First-principles data

We ran one-shot HSE06 on r2SCAN+rVV10 orbitals and geometries on an isolated slab with 6 metal-atom layers built from bulk antipolar Pbca ZrO2 in the (100) orientation (3 adsorbed H2O per face per 27 Å² surface unit cell, indices based on a 10.1 × 5.3 × 5.1 Å unit cell) (remark: the same calculation in r2SCAN+rVV10 missed its lab check; the bare film is only metastable) and found that its adsorption energy per H2O relative to the bare film (negative if favorable) is -1.148 eV.
We ran PBEsol ΔSCF on r2SCAN+rVV10 geometries on an O atom (in CO; bonded to C) of the adsorbed product of the step W(CO)6 → W(CO)5* + CO* on clean (100)-oriented TiN surface (adsorbed at a surface density of 0.86 × 10¹⁴ per cm²) (remark: its lab check passed, but had no case like this; the program warned about the relaxation's electronic state; the product may have lower forms) and found that its O 1s core-level binding energy (CLBE, Fermi-level reference, aligned to one measured peak) is 533.19 eV.
When a Mg substitutional on Al adjacent to a N substitutional on O in α-Al2O3 (space group R-3c) (charge +3, C1 symmetry, local vibrational mode: the 2nd highest of 2, an asymmetric O-N-O stretch) is calculated with RPBE at r2SCAN's lattice (remark: its lab check passed, but had no case like this), the ω_harm is 939 cm⁻¹.
When substitutional C on an Si site at the coincidence interface between tetragonal MoSi2(110) and N-terminated hexagonal wurtzite AlN(000-1) (A = 0.71 nm² per solute, coincidence lattice of 4:9 surface meshes, azimuthal rotation 0.1°, AlN strained by -2.8% and -3.1%) is calculated with DFT-r2SCAN (remark: this method missed its lab check; an idealized interface, with no sites tried inside the AlN; the conductor would break within itself first; the fracture surfaces are metastable), the Rice-Wang ΔW_sep per solute, solute retained on the cleaved MoSi2 surface (< 0 embrittling) is -1.31 eV and the change in interfacial work of separation ΔW_sep per area, solute on the MoSi2 side after fracture is -0.30 J/m2.
When an isolated slab with 12 metal-atom layers built from bulk antipolar Pbca Hf0.5Zr0.5O2 in the (011) orientation (clean slab, Hf and Zr on alternating planes, indexed to a 10.0 × 5.2 × 5.1 Å bulk cell) is calculated with r2SCAN+rVV10 (remark: this method missed its lab check), the relaxation of the metal-layer spacing d_7,8 compared with the bulk crystal (first layer on the side with the higher vacuum energy level) is -0.3 %, the relaxation of the metal-layer spacing d_8,9 compared with the bulk crystal (first layer on the side with the higher vacuum energy level) is 0.2 %, the relaxation of the metal-layer spacing d_9,10 compared with the bulk crystal (first layer on the side with the higher vacuum energy level) is -0.1 %, the relaxation of the metal-layer spacing d_10,11 compared with the bulk crystal (first layer on the side with the higher vacuum energy level) is 3.3 % and the relaxation of the metal-layer spacing d_11,12 compared with the bulk crystal (first layer on the side with the higher vacuum energy level) is -10.3 %.
We ran rev-vdW-DF2 on TaHCp2 adsorbed on N-terminated ε-TaN(10-11) (remark: an adsorbate's ring lies on the surface, and has nearly left its metal; some starts fell apart, so it may be short-lived) and found that its Bader net charge Q_ads is -0.70 e.
When initially clean Si(111)-(2×2) adatom–rest-atom surface after adsorption of 7.8 I atoms per nm² (simulation cell with a 1.53 nm² cross-section parallel to the surface) is calculated with r2SCAN+rVV10 (remark: a rebuilt layer, which a real surface needn't reach; this method missed its lab check on level shifts), the vacuum-referenced VBM of the slab's upper half is -5.22 eV and the vacuum-referenced CBM projected on the upper half of the slab is -4.17 eV.
When perovskite PbTiO3 with 6 Zr for Ti in 8 formula units (one quasi-random cell, stress-free, space group Cc, pseudocubic axes a ≤ b ≤ c) is calculated with r2SCAN+rVV10 (remark: not checked against measurements; the cell is polar, so this may be a frozen ferroelectric's response; includes local shifts around the defects), the point-charge polarization with formal ionic charges is 43.3 μC/cm2.
When gaseous IrF4 (name: iridium tetrafluoride) is calculated with G0W0@ωB97X-D3(BJ)//ωB97X-D3(BJ) (remark: not checked against measurements), the vertical ionization energy from occupied level 13 (counted from the HOMO, degenerate levels as one) is 18.0 eV, the vertical ionization energy from occupied level 14 (counted from the HOMO, degenerate levels as one) is 18.6 eV, the vertical ionization energy from occupied level 15 (counted from the HOMO, degenerate levels as one) is 19.1 eV, the vertical ionization energy from occupied level 16 (counted from the HOMO, degenerate levels as one) is 19.3 eV, the vertical ionization energy from occupied level 17 (counted from the HOMO, degenerate levels as one) is 19.7 eV and the vertical ionization energy from occupied level 18 (counted from the HOMO, degenerate levels as one) is 37.1 eV.
When an O atom (bonded to 2 In and 2 Zn; 2.95 Å from the defect) at an O vacancy holding two H (charge 0; as two H on metals; the missing O was bonded to 1 Ga and 3 Zn; nearest metals Zn at 1.9 Å, Zn at 2.0 Å, Zn at 2.5 Å, Ga at 3.2 Å and Zn at 3.3 Å) in amorphous In-Ga-Zn oxide (In:Ga:Zn = 2:1:3) is calculated with HSE06 on r2SCAN geometries (remark: such values missed their lab check; a learned potential made the glass), the ¹⁷O quadrupole coupling C_Q (eQV_zz/h) is 2.34 MHz.
We ran rev-vdW-DF2//r2SCAN+rVV10 on the reaction Br(g) → Br(surface) on initially unpassivated GaAs(110) with bromine adsorbed to an areal density of 4.4 atoms/nm² (simulation cell with a 1.35 nm² cross-section parallel to the surface) (remark: r2SCAN+rVV10 missed its lab check on metals; a rebuilt layer, which a real surface needn't reach) and found that its mean energy of reaction for building up this coverage from zero is -2.75 eV.
When an O atom (bonded to 2 Ga and 1 Zn; 3.20 Å from the defect) at interstitial H (charge -1; as a hydroxyl; nearest metals Zn at 2.4 Å, Zn at 2.4 Å, Zn at 2.7 Å, Zn at 2.9 Å and Ga at 3.3 Å) in amorphous Ga-Zn mixed oxide with a molar Ga-to-Zn ratio of 1:2 is calculated with LAK on r2SCAN geometries (remark: such values missed their lab check; a learned potential made the glass; metals trap two of the electrons, and in HSE06 such forms are almost never as stable as charge +1; includes a lasting rearrangement of the glass), the ¹⁷O quadrupole coupling C_Q (eQV_zz/h) is 5.00 MHz.
When CCCHCC adsorbed on the mixed aluminum/cobalt-terminated (110) face of CoAl already carrying 14.3 aluminum adatoms per square nanometer (0.91 nm² of surface per periodic cell) is calculated with RPBE//rev-vdW-DF2 (remark: the same calculation in rev-vdW-DF2 missed its lab check on clean surfaces; the surface itself rearranges), the E_form using CH4 gas and H2 gas as references is 9.07 eV and the E_ads − E_ads(clean surface), positive if weaker is 0.61 eV.
We ran PBEsol ΔSCF on r2SCAN+rVV10 geometries on a C atom (in C2H4; bonded to 2 H and C, and to Ge of the surface; one of 2 alike) of reacted C2H4 (inserted into a surface Ge-Ge bond) on Ge(100)-(2×1) with every dimer capped by one OH and one H, the OH groups aligned on one side of the row (adsorbed at a surface density of 0.78 × 10¹⁴ per cm²) (remark: not checked against measurements; other products may be lower) and found that its C 1s core-level shift (CLS) from the line of C with bonds to 2 H and to C in gas-phase C2H4 is -2.02 eV.
We ran PBEsol on rescaled r2SCAN geometries on a free-standing 1.87 nm thick (01-11) film of Ta2N (space group P-3m1) (24 atomic layers, both faces Ta-terminated and cut 0.18 Å above the next N layer) (remark: this method missed its lab check on elements' work functions) and found that its work function Φ is 3.92 eV.
We ran rev-vdW-DF2 on SiH4 adsorbed on Co/Si-terminated CoSi(100) precovered with 3.2 Me-amd per nm² (1.56 nm² cell, Me-amd: N,N'-dimethylacetamidinate) (remark: this method missed its lab check on clean surfaces; it may split as it lands; the layer has a lower arrangement that the search missed) and found that its adsorption energy, with more negative values meaning stronger binding is -0.87 eV.